Simulation summary

Within r²SCAN, the (010) face of FeSbSe (P21/c) (12.1 Å thin film) is found to have a computed minimum vertical band gap of 0.445 eV.
Within PBEsol, the Co_Pt defect (site 4 of 4) in V2Pt9Au (P4/mmm) (substitution level 1/18) (remark: doubtful) is found to have a total magnetization of the cell of 1.624 μ_B.
The (110) face of Pt3Ag2 (I4/mmm) (3.9 Å thin film) was studied in r²SCAN+D3(BJ)+SOC, where its electron work function equals 5.18 eV.
In7NP6 (Cm) was studied in MS-PBEl, where its computed occupied-unoccupied gap equals 0.022 eV.